Simulation summary

bare monoclinic WO₃(001) substrate, ordered monolayer of the alcohol C4H10O (R-OH → RO* + H*, R = butyl, H* on a surface anion), 1.84 molecules/nm², 1 per cell
functional: BEEF-vdW on rev-vdW-DF2 geometries
remark: this kind of calculation missed its lab check; such changes were mostly too negative; protons moved, so the layer isn't quite the equation's product
Φ_coated − Φ_uncoated (step in E_vac at zero band bending): -1.26 eV

bare Mo(110), Cl atom (bonded to 3 Mo of the surface; one of 3 alike) of reacted MoOCl4 (split into ClMoO (on Mo) and 3 × Cl (on Mo)), coverage 0.89 per nm²
functional: r2SCAN on r2SCAN+rVV10 geometries
remark: other products may be lower
ground-state QTAIM charge of Cl: -0.64 e
Bader charge on core-ionised Cl, counting the hole's positive charge: -0.11 e
increase in the adsorbate's Bader electron population with the core hole (an overestimate of the charge transfer): 0.54

amorphous Al2O3 with 7.2 OH per nm², carrying the product of MoF6 → MoF5* + F* (with one of the surface's O pulled off it and onto the Mo in the product's settled form, so that the unit has no bond to the surface), H2 adsorbed, 1.11 nm² surface unit cell
functional: r2SCAN+rVV10
remark: not checked against measurements; one patch of a glass that a learned potential made; the precursor's own reaction is doubtful; the slab has a lower form
ΔE_ads for the molecularly adsorbed state (negative = stable): -0.11 eV

the reaction CH3OH* → CH3O* + H* on Si-terminated NbSi2(10-12)
functional: harmonic transition-state theory on RPBE//rev-vdW-DF2
log10 of the forward rate constant in s⁻¹ at 200 °C: 7.6
log10 of the forward rate constant in s⁻¹ at 300 °C: 8.4
log10 of the forward rate constant in s⁻¹ at 400 °C: 9.0
300 °C reverse rate constant per site at unit coverages, log10(k/s⁻¹): -1.3
base-10 logarithm of the reactive sticking coefficient at 300 °C: -7.6